First-principles data

Calculations on the reaction NMe2* → MeN=CH2* + H* (ligand's decomposition on a metal; following HNMe2 → NMe2* + H) on bare Co(0001) surface (0.84 nm² surface cell) with r2SCAN+rVV10 yield a TS bond length of the C–H bond that is cleaved of 1.49 Å and a ν_i(TS), lower bound of 938 cm⁻¹.